First-principles data

| Formula | Space group | Functional | ΔE<sub>f</sub> [eV per atom] |
|---|---|---|---|
| Sr<sub>2</sub>BrCl<sub>2</sub>I | No. 187 | r²SCAN | -2.4 |
| SrAg<sub>2</sub>AlSb | No. 107 | LDA | -0.4 |
| RuNiGe<sub>2</sub> | No. 123 | PBEsol | -0.2 |
| KNaTaNbO<sub>6</sub> | No. 216 | PBEsol | -2.7 |